Simulation summary

[r²SCAN] orthorhombic V6Mo5Fe [Immm]: formation energy = -0.1 eV/atom
[r²SCAN] Ag3VO4 [I-42m]: electron mass in the lightest direction = 0.68 mₑ, electron mass in the heaviest direction = 0.69 mₑ, electrons' distance to the next band at their edge = 1.59 eV, electrons' least distance to the next band, among the states near their edge = 1.51 eV, distance from the electrons' edge to the other spin's = 0.00 eV, hole mass in the lightest direction = 1.55 mₑ
[r²SCAN] Fe7Co [Im-3m], (321) surface: surface energy = 2.7 J/m2
[r2SCAN+rVV10] cubic Ga4Bi3As [P-43m]: free path beyond which half of the heat is carried at 300 K by the Boltzmann equation in r2SCAN = 130.0 nm, share of the heat-carrying phonons' scattering that is by four-phonon collisions at 300 K by the Boltzmann equation in r2SCAN = 24.0 %